Simulation summary

Crystal  Symmetry  Case  measured  Functional  Remark  Result
anatase-type stannic oxide  -  -  -  PET-OMAD-S+D3(BJ) (machine-learned potential)  -  lowest optical phonon at the zone centre (negative if imaginary) 143.8 cm⁻¹
GeSi3O8  Pmmm, orthorhombic  -  -  GW (G0W0@PBEsol)  -  computed band gap 6.67 eV
GeSb2Se4  R3m, rhombohedral  -  -  r²SCAN+rVV10  -  volume 25.9 Å³ per atom
Cu2InAl3  Fmm2, orthorhombic  -  -  MACE-MPA-0 (machine-learned potential)  -  volume 16.2 Å³ per atom
Ga2NP  P3m1, trigonal  +1.5% uniaxial strain along [11-20]  -  DFT-PBE  doubtful  lattice constant c 17.59 Å
AlB3N4  Imm2, orthorhombic  -  -  rev-vdW-DF2  -  mean electron effective mass 0.51 electron masses
Mg2CdZnO4  C2/m, monoclinic  -  -  DFT-PBE  doubtful: the cell isn't fully relaxed  volume 11.0 Å³ per atom
GeTe (germanium monotelluride)  -  ultrathin sheet, -1% biaxial strain in its plane  -  DFT-r2SCAN  -  mean distance to the nearest neighbour 2.715 Å; height between the outermost atoms 2.957 Å; shortest distance from Te to its first shell of neighbours 2.715 Å; longest distance from Te to its first shell of neighbours 3.316 Å
Ba2ZrPbO6  P4/mmm  -  -  WC  -  shear modulus (Hill average) 83.07 GPa; Young's modulus (Hill average) 207.5 GPa; elastic constant C11 243.1 GPa; elastic constant C12 100.2 GPa; elastic constant C13 68.94 GPa
PbSi4C5  R3m, rhombohedral  +1% uniaxial strain along [0001], other dimensions held  -  DFT-PBE  -  mean distance to the nearest neighbour 1.924 Å; shortest distance from Si to its first shell of neighbours 1.848 Å; longest distance from Si to its first shell of neighbours 1.961 Å
HfO2 (hafnia)  P42/nmc, tetragonal  +2% uniaxial strain along [001], other dimensions held  -  DFT-PBEsol  -  energy relative to the unstrained cell 3.915 meV/atom; uniaxial stress, positive in tension 6.109 GPa
Na2CoSnO4  C2/m, monoclinic  +2% biaxial strain in the (001) plane  -  r²SCAN+rVV10  -  net magnetic moment 0.38 μB per atom
NbW2VSi5  Cm, monoclinic  -  -  DFT-PBE  -  density of states within about 0.2 eV of the Fermi level 0.325 states/eV per atom
InGaAl2O6  Cm, monoclinic  +0.75% biaxial strain in the (010) plane  -  MACE-MPA-0 (machine-learned potential)  -  energy relative to the unstrained cell 1.234 meV/atom; mean in-plane stress, positive in tension 2.325 GPa
wurtzite GaN  P63mc  +2.4% biaxial strain in the (11-20) plane  unstrained GaN (hexagonal, P63mc): static permittivity 9 (298 K)  DFT-r2SCAN  -  static dielectric constant 10.5
WMoS4  -  ultrathin sheet, +1% biaxial strain in its plane  -  DFT-HSE06  -  ionization potential 6.23 eV
Mg4I5Br3  -  ultrathin sheet  -  DFT-PBE  -  lattice constant a 8.181 Å; lattice constant b 14.11 Å; mean distance to the nearest neighbour 2.810 Å; height between the outermost atoms 3.471 Å; shortest distance from Mg to its first shell of neighbours 2.716 Å; longest distance from Mg to its first shell of neighbours 2.938 Å
NbSi2C3  I-4m2, tetragonal  -3% uniaxial strain along [001]  -  DFT-PBEsol  -  density of states within about 0.2 eV of the Fermi level 0.398 states/eV per atom; energy relative to the unstrained cell 6.569 meV/atom; uniaxial stress, positive in tension -5.540 GPa
W3MoO12  P4, tetragonal  -  -  DFT (LDA)  doubtful  hole mass (harmonic mean over directions) 1.777 m_e
CuAu-type NaBi  -  -  -  optB88-vdW  -  volume 29.1 Å³ per atom
Cu3InAlO6  R3m, rhombohedral  -  -  DFT-PBEsol  -  net magnetic moment 0.22 μB per atom
NaLaBiI  P4/mmm, tetragonal  -  -  r²SCANh  -  computed band gap 0.49 eV
Sc5Al3N8  Pm, monoclinic  -2.4% biaxial strain in the (001) plane, other dimensions held  -  DFT-PBE  -  mean in-plane stress, positive in tension -14.47 GPa
Li4YNbN4  P2/m  -  -  WC  -  computed band gap 1.02 eV
HfZrS4  -  sheet, +1% uniaxial strain in its plane, at right angles to a shortest lattice vector  -  DFT-PBE  -  electron affinity 5.22 eV
BN  Fmm2  +2.4% uniaxial strain along [100]  unstrained BN (hexagonal, P63/mmc): band gap 6.0 eV (direct)  DFT-HSE06  -  computed band gap 4.68 eV
Zn3Ge3As4F4  Imm2  -  -  SevenNet-l3i5 (machine-learned potential)  doubtful: it relaxed to a cell whose proportions differ from the given one's by over 8%  volume 20.5 Å³ per atom
GeSb2SeTe3  -  sheet, -0.5% biaxial strain in its plane  -  DFT-PBEsol  doubtful  electron affinity 4.42 eV
WMoS2Se2  Pm, monoclinic  +3% uniaxial strain along [100]  -  SevenNet-l3i5+D3(BJ) (machine-learned potential)  -  energy relative to the unstrained cell 6.763 meV/atom; uniaxial stress, positive in tension 3.966 GPa
MoWTe4  -  ultrathin sheet, -1.5% biaxial strain in its plane  -  DFT-PBE  -  ionization potential 4.66 eV
LiRh3  Imm2, orthorhombic  +0.8% biaxial strain in the (100) plane  -  DFT-PBE  -  density of states within about 0.2 eV of the Fermi level 0.912 states/eV per atom; mean Fermi velocity 3.995 10⁵ m/s; energy relative to the unstrained cell 1.776 meV/atom; mean in-plane stress, positive in tension 2.755 GPa
Cs3KAg2Sb2  Pm, monoclinic  +1.5% biaxial strain in the (001) plane  -  PBE+D3  -  computed smallest direct gap 1.076 eV